With r²SCAN, we obtain for ordered Rb0.5K0.5AuS (#38) an ε(0) of 8.9.

With GGA-PBEsol, we obtain for SnGeSiO6 (P312) (-3% biaxial strain in the (0001) plane) an ε(0) of 11.7.

With r²SCAN, we obtain for MgBaAsBr (#129) an ε(0) of 16.6.

With GGA-PBEsol, we obtain for zinc-blende BAs (P = 3 GPa) an ε(0) of 9.9.

With GGA-PBEsol, we obtain for CaHfGeO5 (C2/c) (+2% biaxial strain in the (001) plane) an ε(0) of 20.4.

Calculations on AuK2Rb2ICl2 (#10) with GGA-PBEsol yield an ε(0) of 6.5.

Calculations on TaHfAlO6 (#102) with r²SCAN+D3(BJ)-ATM yield an ε(0) of 24.9.

With GGA-PBEsol, we obtain for SrAs2O6 (#12) an ε(0) of 25.1.

With GGA-PBEsol, we obtain for davemaoite (CaSiO3) (#221) (under uniaxial strain of +2% in the [001] direction) an ε(0) of 23.1. As measured, unstrained CaSiO3 (wollastonite, P-1) has a static permittivity of 6.6.

Calculations on Cd2SrRb2S4 (#12) (biaxially strained by -2% in the (001) plane) with GGA-PBEsol yield an ε(0) of 10.0.

Calculations on InAgC4N4 (#215) (P = 1.5 GPa) with r²SCAN yield an ε(0) of 3.8.

Calculations on ordered In0.25Al0.75P0.5As0.5 (#160) (P = 4 GPa) with r²SCAN yield an ε(0) of 10.2.

Calculations on Mg3SSeTe (Imm2) with GGA-PBEsol yield an ε(0) of 7.6.

Calculations on GaRb3H6 (#225) with r²SCAN yield an ε(0) of 11.0.

With r²SCAN, we obtain for ordered Hf0.5Ti1.5SiC3 (#156) (biaxially strained by +0.75% in the (0001) plane) (remark: doubtful) an ε(0) of 21.1.

Calculations on AgNa3Br3I (#8) with GGA-PBEsol yield an ε(0) of 4.6.

With r²SCAN, we obtain for BiRa4P3H4 (#160) (remark: doubtful) an ε(0) of 16.1.

Calculations on ordered Mg0.75Zn0.25Se (#215) with GGA-PBEsol yield an ε(0) of 8.0.

Calculations on AgBaAsO4 (#63) with GGA-PBEsol yield an ε(0) of 10.6.

With r²SCAN, we obtain for ScLuO2S (#99) an ε(0) of 14.9.

With PBEsol+D3(BJ)-ATM, we obtain for CdBeO2 (#115) (remark: doubtful) an ε(0) of 12.0.

With r²SCAN, we obtain for WLaN3 (#63) an ε(0) of 20.9.

Calculations on Tl2MgCaBrCl5 (#1) (P = 4 GPa) with GGA-PBEsol yield an ε(0) of 12.7.

With r²SCAN, we obtain for MoCs2O2S2 (#15) (-3.6% equibiaxial strain in (001), other strain components zero) an ε(0) of 5.7.